Simulation summary

Crystal & System & Theory & Remark & Result \\
\hline
bare (10-10) surface of wurtzite ZnO & etch step *ZnCl + HCl(g) → *ZnCl-Cl + H (on 1 O), where Cl is shared with Zn (HCl splitting its H-Cl bond; once the site has reacted with 1 HCl), A_cell = 1.34 nm² & HSE06-D3(BJ)//r2SCAN+rVV10 & - & calculated gap between the highest occupied and lowest unoccupied levels of the thin slab before reaction, including surface states 2.54 eV; slab HOMO energy vs. vacuum before the reaction step -6.87 eV; E_LUMO − E_vac of the slab before reaction -4.33 eV; calculated energy gap E_g of the thin slab with its surface states after reaction, before product desorption 2.55 eV \\
α-cristobalite SiO2(101) with a single-silanol surface concentration of 4.9 × 10¹⁴ cm⁻² & reaction O-H* + In(NMe2)3 → O-In(NMe2)2* + HNMe2 (first ligand exchange), A_cell = 1.63 nm² & HSE06-D3(BJ)//r2SCAN+rVV10 & - & calculated gap between the highest occupied and lowest unoccupied levels of the unreacted thin slab (surface states included) 7.75 eV; slab HOMO energy vs. vacuum before reaction -9.19 eV; vacuum-referenced LUMO level of the slab prior to the reaction -1.44 eV \\
bare bixbyite In2O3(111) & etch step SOCl2(g) → Cl (on 2 In) + SOCl (on 1 In and 1 O), with the surface's In-O parted (SOCl2 breaking its S-Cl bond), 1.78 nm² cell & HSE06-D3(BJ)//r2SCAN+rVV10 & - & calculated gap between the highest occupied and lowest unoccupied levels of the thin slab before reaction, including surface states 2.35 eV; slab HOMO energy vs. vacuum before the reaction step -7.22 eV; E_LUMO − E_vac of the slab before reaction -4.87 eV; calculated electronic band gap of the thin slab in the transition structure, with surface states included 2.39 eV; calculated energy gap E_g of the thin slab with its surface states after reaction, before product desorption 2.40 eV \\
bare rutile SnO2(110) slab & etch step *SnBr + HBr(g) → *SnBr-Br + H (on 1 O) (HBr splitting its H-Br bond; once the site has reacted with 1 HBr), A_cell = 1.29 nm² & HSE06-D3(BJ)//r2SCAN+rVV10 & sensitive to the slab's thickness & calculated gap between the highest occupied and lowest unoccupied levels of the thin slab before reaction, including surface states 2.26 eV; slab HOMO energy vs. vacuum before the reaction step -8.44 eV; E_LUMO − E_vac of the slab before reaction -6.18 eV \\
Ge(110) with a single hydrogen atom chemisorbed on each first-layer germanium atom & etch step (*Ge)(*GeH)2Ge(NH2) + H2O(g) → (*Ge)(*GeH)Ge(NH2)(OH) + *GeH2 (H2O breaking the Ge-Ge chain bond), A_cell = 1.36 nm² & HSE06-D3(BJ)//r2SCAN+rVV10 & its k-points omit Γ, so the gap may be too wide & calculated gap between the highest occupied and lowest unoccupied levels of the thin slab before reaction, including surface states 2.47 eV; slab HOMO energy vs. vacuum before the reaction step -5.24 eV; E_LUMO − E_vac of the slab before reaction -2.77 eV; calculated electronic band gap of the thin slab in the transition structure, with surface states included 2.36 eV; calculated energy gap E_g of the thin slab with its surface states after reaction, before product desorption 2.41 eV \\
AlN(0001), with OH on three in four of the top Al atoms and H2O on the rest & etch step *Al + *OH + HCl(g) → *Al-Cl + H2O(g) (HCl turning OH into H2O), 1.00 nm² cell & r2SCAN+rVV10 & one edge is a state of the slab's back; other bonds change too; the polar slab has an unscreened field; the saddle covers only a later part of the step; the saddle may be that of another motion; the surface is metastable, as it has a lower form & calculated electronic band gap of the thin slab in the transition structure, with surface states included 2.98 eV \\
hydroxylated monoclinic HfO2(001), with 7.6 bridging OH per nm² & reaction O-H* + (O)2SiCl2* → (O)3SiCl* + HCl (later ligand exchange; following O-H* + SiCl4 → O-SiCl3* + HCl and then O-H* + O-SiCl3* → (O)2SiCl2* + HCl; the grafted Si is bonded to three O of the surface), 1.06 nm² cell & HSE06-D3(BJ)//r2SCAN+rVV10 & the saddle covers only part of the step; the saddle may be that of another motion & calculated thin-slab band gap with surface states for the activated complex 4.66 eV \\
Si(110) with a single hydrogen atom chemisorbed on each first-layer silicon atom & etch step (*Si)(*SiH)SiF2 + HF(g) + HF(g) → (*Si)SiF3 + *SiH2 + HF(g) (HF breaking the Si-Si chain bond, with a second HF as the proton's relay; once the site has reacted with 1 HF), A_cell = 1.25 nm² & HSE06-D3(BJ)//r2SCAN+rVV10 & its k-points omit Γ, so the gap may be too wide; other bonds change too & calculated electronic band gap of the thin slab model at the end of the step, including surface states, with any evolved gas removed 2.45 eV; highest occupied eigenvalue of the reacted slab, referenced to the vacuum level, with no gas-phase products present -5.91 eV; lowest unoccupied energy level of the slab relative to vacuum after the reaction step and removal of any gaseous product -3.46 eV \\
biaxially strained H-passivated Si(001)-2×1 (ε = −3.0%) & neutral Ga atom on Si's site, A_cell = 2.22 nm² & HSE06-D3(BJ)//r2SCAN+rVV10 & its electronic state is in doubt; its k-points omit Γ, so the gap may be too wide & calculated gap of the thin slab with its surface states (with Ga in the third atomic layer (between the dimer rows)) 0.29 eV; highest occupied level of the slab (with Ga in the third atomic layer (between the dimer rows), relative to vacuum) -5.14 eV; lowest unoccupied level of the slab (with Ga in the third atomic layer (between the dimer rows), relative to vacuum) -4.85 eV; calculated gap of the thin slab with its surface states (with Ga in the third atomic layer (under a dimer row)) 0.32 eV; highest occupied level of the slab (with Ga in the third atomic layer (under a dimer row), relative to vacuum) -5.20 eV; lowest unoccupied level of the slab (with Ga in the third atomic layer (under a dimer row), relative to vacuum) -4.88 eV \\
bare Cu2O(111) & reaction ZnEt2 → ZnEt* + Et* (dissociative adsorption), A_cell = 1.24 nm² & r2SCAN+rVV10 & the reference surface relaxed to a lower form & calculated gap between the highest occupied and lowest unoccupied levels of the unreacted thin slab (surface states included) 0.85 eV; calculated thin-slab band gap with surface states for the activated complex 0.89 eV; calculated band gap E_g of the thin slab with its surface states in the product-adsorbed configuration 0.87 eV \\
bare (110) surface of GaSb & etch step CH3Cl(g) → CH3 (on 1 Sb) + Cl (on 1 Ga) (CH3Cl breaking its C-Cl bond), A_cell = 1.58 nm² & HSE06-D3(BJ)//r2SCAN+rVV10 & its k-points omit Γ, so the gap may be too wide & calculated gap between the highest occupied and lowest unoccupied levels of the thin slab before reaction, including surface states 1.67 eV; slab HOMO energy vs. vacuum before the reaction step -5.24 eV; E_LUMO − E_vac of the slab before reaction -3.57 eV; calculated electronic band gap of the thin slab in the transition structure, with surface states included 1.63 eV; calculated energy gap E_g of the thin slab with its surface states after reaction, before product desorption 1.59 eV \\
Si(001)-2×1 with an P top layer, adsorbate-free & neutral Sb atom on Si's site, A_cell = 2.36 nm² & HSE06-D3(BJ)//r2SCAN+rVV10 & a carrier lies partly on the slab's underside; a state is metallic, and so sensitive to the k-mesh; its electronic state is in doubt; its k-points omit Γ, so the gap may be too wide & calculated gap of the thin slab with its surface states (with Sb in the fourth atomic layer (between the dimer rows)) 0.11 eV; highest occupied level of the slab (with Sb in the fourth atomic layer (between the dimer rows), relative to vacuum) -4.62 eV; lowest unoccupied level of the slab (with Sb in the fourth atomic layer (between the dimer rows), relative to vacuum) -4.51 eV; calculated slab band gap including surface states, with Sb in the sixth atomic layer 0.08 eV; calculated gap of the thin slab with its surface states (with Sb in the ninth atomic layer) 0.06 eV \\